{"compound": "amorphous In-Ga-Zn oxide (In:Ga:Zn = 2:2:1)", "system": "In atom (bonded to 5 O at 2.06 to 2.18 Å), defect-free, quenched sample 1", "method": "HSE06 on r2SCAN geometries", "remark": "such values missed their lab check, which had only other elements; a learned potential made the glass", "C_Q(¹¹⁵In) [MHz]": 169}
{"compound": "amorphous In-Zn mixed oxide with a molar In-to-Zn ratio of 2:1", "system": "In atom (bonded to 6 O at 2.09 to 2.51 Å), melt-quench model no. 1, without defects", "method": "LAK on r2SCAN geometries", "remark": "such values missed their lab check, which had only other elements; a learned potential made the glass", "C_Q(¹¹⁵In) [MHz]": 246}
{"compound": "amorphous In-Ga mixed oxide with a molar In-to-Ga ratio of 2:1", "system": "In atom (bonded to 5 O; 3.63 Å from the defect) at interstitial H (charge +1; as a hydroxyl; nearest metals Ga at 2.4 Å, In at 2.7 Å, Ga at 2.8 Å, Ga at 3.0 Å and In at 3.2 Å)", "method": "LAK on r2SCAN geometries", "remark": "such values missed their lab check, which had only other elements; a learned potential made the glass", "C_Q(¹¹⁵In) [MHz]": 255}
{"compound": "amorphous In-Ga mixed oxide with a molar In-to-Ga ratio of 3:1", "system": "In atom (bonded to 5 O; 3.60 Å from the defect) at an O vacancy holding two H (charge +2; as one H on metal and a hydroxyl; the missing O was bonded to 1 In and 2 Ga; nearest metals Ga at 1.7 Å, Ga at 2.2 Å, In at 2.4 Å, In at 3.2 Å and Ga at 3.4 Å)", "method": "LAK on r2SCAN geometries", "remark": "such values missed their lab check, which had only other elements; a learned potential made the glass; includes a lasting rearrangement of the glass", "C_Q(¹¹⁵In) [MHz]": -147}
{"compound": "amorphous InGaZnO4 quenched at 270 K/ps", "system": "In atom (with a share of the trapped electrons; neighbours O at 2.10, 2.20, 2.36 and 2.37 Å; nearest metal Ga at 2.64 Å; 2.53 Å from the defect) at interstitial H (charge -1; as a hydroxyl; nearest metals Zn at 2.4 Å, Zn at 2.4 Å, In at 2.5 Å, Ga at 2.6 Å and In at 2.6 Å)", "method": "r2SCAN", "remark": "such values missed their lab check, which had only other elements; a learned potential made the glass; metals trap two of the electrons, and in HSE06 such forms are almost never as stable as charge +1", "C_Q(¹¹⁵In) [MHz]": -383, "asymmetry parameter η of the electric field gradient tensor": 0.36}
{"compound": "amorphous mixed oxide of indium, gallium and zinc in the atomic proportions 2:1:1", "system": "In atom (with a share of the trapped electrons; neighbours O at 2.14, 2.21, 2.25 and 2.40 Å; nearest metal Ga at 2.89 Å; 1.68 Å from the defect) at an O vacancy (charge 0; the missing O was bonded to 2 In and 1 Ga; nearest metals Ga at 1.6 Å, In at 1.7 Å, In at 2.2 Å, Zn at 3.8 Å and In at 3.9 Å)", "method": "r2SCAN", "remark": "such values missed their lab check, which had only other elements; a learned potential made the glass", "C_Q(¹¹⁵In) [MHz]": -291, "asymmetry parameter η of the electric field gradient tensor": 0.07}
{"compound": "In2O3 in the amorphous phase", "system": "In atom (bonded to 6 O; 3.11 Å from the defect) at interstitial H (charge -1; as H on metal; nearest metals In at 1.9 Å, In at 2.0 Å, In at 2.8 Å, In at 2.8 Å and In at 3.1 Å)", "method": "HSE06 on r2SCAN geometries", "remark": "such values missed their lab check, which had only other elements; a learned potential made the glass; usually not the lowest form at this charge; includes a lasting rearrangement of the glass", "C_Q(¹¹⁵In) [MHz]": 153}
{"compound": "amorphous mixed oxide of indium, gallium and zinc in the atomic proportions 3:2:1", "system": "In atom (neighbours O at 2.16, 2.21, 2.23, 2.24 and 2.37 Å; H at 1.87 Å; nearest metal Ga at 3.12 Å; 1.87 Å from the defect) at interstitial H (charge -1; as H on metal; nearest metals In at 1.9 Å, In at 2.0 Å, Ga at 2.8 Å, Ga at 3.0 Å and In at 3.5 Å)", "method": "HSE06 on r2SCAN geometries", "remark": "such values missed their lab check, which had only other elements; a learned potential made the glass; the structure isn't a minimum in HSE06; usually not the lowest form at this charge", "C_Q(¹¹⁵In) [MHz]": 215, "asymmetry parameter η of the electric field gradient tensor": 0.84}
{"compound": "amorphous In-Zn oxide (In:Zn = 1:2)", "system": "In atom (bonded to 6 O; 3.12 Å from the defect) at interstitial H (charge +1; as a hydroxyl; nearest metals Zn at 2.4 Å, Zn at 2.6 Å, Zn at 2.6 Å, Zn at 2.6 Å and Zn at 2.7 Å)", "method": "r2SCAN", "remark": "such values missed their lab check, which had only other elements; a learned potential made the glass; the structure isn't a minimum in HSE06", "C_Q(¹¹⁵In) [MHz]": 162, "asymmetry parameter η of the electric field gradient tensor": 0.89}
{"compound": "amorphous In-Ga-Zn oxide (In:Ga:Zn = 3:1:1)", "system": "In atom (bonded to 6 O; 3.59 Å from the defect) at interstitial H (charge -1; as a hydroxyl; nearest metals Ga at 2.4 Å, Zn at 2.7 Å, Ga at 2.8 Å, Zn at 2.8 Å and Zn at 3.0 Å)", "method": "HSE06 on r2SCAN geometries", "remark": "such values missed their lab check, which had only other elements; a learned potential made the glass; it may ionize in a larger cell; metals trap two of the electrons, and in HSE06 such forms are almost never as stable as charge +1; includes a lasting rearrangement of the glass; the sign means little, as η is near 1", "C_Q(¹¹⁵In) [MHz]": -176}
{"compound": "amorphous mixed oxide of indium, gallium and zinc in the atomic proportions 1:1:4", "system": "In atom (bonded to 5 O and 1 H; to 5 O without the defect; 2.05 Å from the defect) at interstitial H (charge -1; as H on metal; nearest metals In at 1.8 Å, In at 2.0 Å, Zn at 3.0 Å, Zn at 3.0 Å and Zn at 3.2 Å)", "method": "HSE06 on r2SCAN geometries", "remark": "such values missed their lab check, which had only other elements; a learned potential made the glass; usually not the lowest form at this charge; includes a lasting rearrangement of the glass", "C_Q(¹¹⁵In) [MHz]": -262}
{"compound": "amorphous mixed oxide of indium, gallium and zinc in the atomic proportions 3:1:2", "system": "In atom (bonded to 5 O; 3.02 Å from the defect) at an O vacancy holding two H (charge +2; as one H on metal and a hydroxyl; the missing O was bonded to 4 In; nearest metals In at 2.0 Å, In at 2.2 Å, In at 2.3 Å, In at 2.5 Å and Ga at 3.5 Å)", "method": "r2SCAN", "remark": "such values missed their lab check, which had only other elements; a learned potential made the glass; includes a lasting rearrangement of the glass; the sign means little, as η is near 1", "C_Q(¹¹⁵In) [MHz]": 135, "asymmetry parameter η of the electric field gradient tensor": 0.95}